Calculated properties

When Al(CH$_{3}$)Cl* dissociation into AlCl* and CH$_{3}$* on Ru(0001) is calculated with harmonic transition-state theory on r2SCAN+rVV10//rev-vdW-DF2 (remark: the same calculation in rev-vdW-DF2 missed its lab check on barriers; no saddle was found on the path), the log10 k$_{fwd}$ (s⁻¹) at 200 °C is 10.8, the log10 k$_{fwd}$ (s⁻¹) at 300 °C is 11.2, the log10 k$_{fwd}$ (s⁻¹) at 400 °C is 11.5 and the log₁₀(k_−1/s⁻¹), reverse step, per site with θ = 1 for each reacting adsorbate, T = 300 °C is 8.3. We ran harmonic transition-state theory on RPBE//rev-vdW-DF2 on Cl–Si bond cleavage in adsorbed SiCl on Rh(211), leaving Cl* and Si* and found that its log10 k$_{fwd}$ (s⁻¹) at 200 °C is 5.3, its log10 k$_{fwd}$ (s⁻¹) at 300 °C is 6.6, its log10 k$_{fwd}$ (s⁻¹) at 400 °C is 7.4 and its log₁₀(k_−1/s⁻¹), reverse step, per site with θ = 1 for each reacting adsorbate, T = 300 °C is 4.3. When the reaction Al(Me-amd)Cl2* → AlCl2* + Me-amd* on Al-terminated θ-CuAl2(001) (Me-amd: N,N'-dimethylacetamidinate) is calculated with harmonic transition-state theory on r2SCAN+rVV10//rev-vdW-DF2 (remark: the same calculation in rev-vdW-DF2 missed its lab check on barriers), the log10 k$_{fwd}$ (s⁻¹) at 200 °C is 6.8, the log10 k$_{fwd}$ (s⁻¹) at 300 °C is 8.1, the log10 k$_{fwd}$ (s⁻¹) at 400 °C is 9.0, the log₁₀(k_−1/s⁻¹), reverse step, per site with θ = 1 for each reacting adsorbate, T = 300 °C is 8.8 and the log10 of the reactive sticking probability at 300 °C is 0.0. When the loss of one H atom from adsorbed CH$_{2}$ to the Co/Si-terminated CoSi(100) surface, leaving CH* and H* is calculated with harmonic transition-state theory on rev-vdW-DF2 (remark: this method missed its lab check on barriers), the log10 k$_{fwd}$ (s⁻¹) at 200 °C is 7.7, the log10 k$_{fwd}$ (s⁻¹) at 300 °C is 8.6, the log10 k$_{fwd}$ (s⁻¹) at 400 °C is 9.3 and the log₁₀(k_−1/s⁻¹), reverse step, per site with θ = 1 for each reacting adsorbate, T = 300 °C is 9.7.